First-principles data

## cubic ZrAgZn$_{2}$ intermetallic in Fm$\bar{3}$m, No. 225, (1 1 0)-oriented surface, 4.5 Å film
DFT (PBEsol) results
surface energy: 1.3 J/m²

## HfPd9Sn2 in P4/mmm, Zn substituting for Sn, 1 in 4
WC results
density of states within about 0.4 eV of the Fermi level: 0.462 states/eV per atom

## Fe4Pt5Ni4 in I4/m, (101) surface, 10.3 Å film
DFT (PBEsol) results
work function: 4.9 eV

## ScTeSe4 in C2/m, sheet, 2 layers
r2SCAN+D3(BJ) results
density of states within about 0.2 eV of the Fermi level: 0.501 states/eV per atom